amorphous HfO2 with 6.7×10¹⁴ OH/cm², diethylzinc adsorbed on a full inhibitor layer of butanethiol (bound by BuSH + OH* → C4H9S* + H2O; 3.3 per nm²), 1.19 nm² cell by transition-state theory on ωB97M-V//r2SCAN+rVV10 (remark: not checked against measurements; one patch of a glass that a learned potential made; with estimated vibrations) -> activation energy of non-dissociative desorption at 250 °C (Arrhenius) 0.77 eV, common logarithm of k_des in s⁻¹ for the molecularly adsorbed species leaving intact at 150 °C 9.2, common logarithm of k_des in s⁻¹ for the molecularly adsorbed species leaving intact at 250 °C 10.9, common logarithm of k_des in s⁻¹ for the molecularly adsorbed species leaving intact at 350 °C 12.1
α-cristobalite SiO2(101) with 4.9 single silanols per nm², MoCl5 adsorbed on a full inhibitor layer of (dimethylamino)trimethylsilane (bound by SiMe3(NMe2) + H* → SiC3H9* + C2H7N; 2.5 per nm²), less one molecule per cell,, 1.63 nm² cell by transition-state theory on r2SCAN+rVV10 (remark: not checked against measurements; with estimated vibrations) -> activation energy of non-dissociative desorption at 400 °C (Arrhenius) 0.63 eV, log10 of the frequency factor for molecular desorption in s⁻¹ at 400 °C 16.5, common logarithm of k_des in s⁻¹ for the molecularly adsorbed species leaving intact at 250 °C 10.5, common logarithm of k_des in s⁻¹ for the molecularly adsorbed species leaving intact at 400 °C 11.9, common logarithm of k_des in s⁻¹ for the molecularly adsorbed species leaving intact at 550 °C 12.7